Calculated properties

Compound & System & Theory & Remark & PAW-sphere p spin population of the atom [electrons] \\
\hline
monoclinic HfO2 & Mg_Hf-Si_Hf pair, charge -1, spin 1/2, about C1 symmetry, nucleus: O with 1 O at 2.08 Å and 3 Hf at 2.09 to 2.15 Å, 2.08 Å from the atom with the most spin & DFT-HSE06 & this charge is never the stable one & 0.379 \\
AlN & point defect Pd_Al, charge +2, spin 1/2, about Cs symmetry, nucleus: N with 3 Al at 1.94 to 1.96 Å and 1 Pd at 1.96 Å, 1.96 Å from the atom with the most spin & DFT-HSE06 & - & 0.028 \\